{"compound": "NiSi2", "space_group": "Fm-3m", "system": "randomly placed interstitial N atoms, 5.8 per 100 lattice sites", "method": "PBEsol", "remark": "not fully relaxed", "d_min(N–N) [Å]": 2.62, "minimum N–Ni nearest-neighbor distance [Å]": 1.83, "minimum N–Si nearest-neighbor distance [Å]": 1.68, "d_min(Ni–Ni) [Å]": 2.71, "minimum Ni–Si nearest-neighbor distance [Å]": 2.14, "d_min(Si–Si) [Å]": 2.38}
{"compound": "beta-silicon nitride", "system": "selenium on the nitrogen site (Se_N), charge -3, on the N site with 3 Si at 1.73 to 1.74 Å, atom: Si with 3 N at 1.93 to 2.00 Å, 1 Se at 2.30 Å and 2 Si at 2.47 Å, 1.2 Å from the defect", "method": "PBEsol ΔSCF on r²SCAN geometries", "remark": "such values missed their lab check; the frozen core may make Si's shifts 10 to 20% too large", "Si 2p core-level binding energy shift from the defect-free crystal [eV]": -2.53}
{"compound": "SiGe:P (F-43m, [P] = 1.5×10²¹ cm⁻³, 6.25% of the Ge sublattice)", "system": "ordered-alloy model, periodic arrangement of neutral dopant atoms, cell size and shape as in the undoped r2SCAN bulk", "method": "r2SCAN", "remark": "not checked against measurements", "Δ_SOC(EF − EC) for the undoped host with rigid bands at the same electron concentration n [eV]": 0.000}
{"compound": "RuH(CO)⁻ + CO⁺ ion-pair channel of gas-phase RuH(CO)2 under electron impact", "method": "r²SCAN-D4//ωB97X-D3(BJ)", "remark": "not checked against measurements; a ground state's spin is unsure", "thermochemical threshold Eth(0 K) [eV]": 15.04}
{"compound": "aq. reaction producing H2O + SiH2(OH)(OAsH2) from H2O2 + SiH2(OH)(AsH2)", "system": "un-ionized molecules at 1 M in pure water, without explicit solvation", "method": "PBE0-D3(BJ)/SMD//B3LYP-D4", "remark": "checked against only a few measurements", "reaction free energy at 25 °C [kJ/mol]": -366.6}
{"compound": "adsorbed CCC on the Si-terminated (011) facet of PtSi (axes chosen so that b < a < c)", "method": "rev-vdW-DF2", "remark": "the surface itself rearranges", "net adsorbate charge (Bader partitioning of the electron density) [e]": -2.08, "work function shift on adsorption at 1 adsorbate per 1.58 nm² [eV]": -0.04, "harmonic ν_max of the adsorbate [cm⁻¹]": 1815}
{"compound": "amorphous Ga2O3", "system": "O atom (neighbours Ga at 1.86 Å (which has 4 O), Ga at 1.87 Å (3 O), Ga at 1.91 Å (4 O); 3.36 Å from the defect) at an O vacancy holding one H (charge 0; as H on metal; the missing O was bonded to 3 Ga; nearest metals Ga at 1.7 Å, Ga at 2.0 Å, Ga at 2.2 Å, Ga at 3.0 Å and Ga at 3.4 Å)", "method": "HSE06 on r²SCAN geometries", "remark": "not checked against measurements; a learned potential made the glass; this form is never the stable one in HSE06", "isotropic hyperfine interaction constant of the ¹⁷O nucleus [MHz]": -70.4, "principal value of A(¹⁷O) with the smallest magnitude [MHz]": -57.9, "¹⁷O hyperfine principal value (intermediate in magnitude) [MHz]": -58.4, "principal value of A(¹⁷O) with the largest magnitude [MHz]": -94.8}
{"compound": "amorphous oxide with a metal composition of In:Ga:Zn = 5:1:3", "system": "O atom (bonded to 2 In and 2 Zn at 1.91 to 2.35 Å), melt-quench model no. 1, without defects", "method": "LAK on r²SCAN geometries", "remark": "such values missed their lab check; a learned potential made the glass", "¹⁷O quadrupolar coupling constant C_Q [MHz]": 3.25}